DFT results

InP:Ca (F-43m, N_Ca = 3.1×10²⁰ cm⁻³, 1.56% of In sites), without spin-orbit coupling, r2SCAN+rVV10 cell size and shape kept as before doping, periodically spaced neutral dopants by TASK on r2SCAN geometries (remark: the same calculation in HSE06 missed its lab check) -> rise of the absorption edge 0.214 eV, optical effective mass of the holes 0.569 m_e, unscreened plasma energy 0.862 eV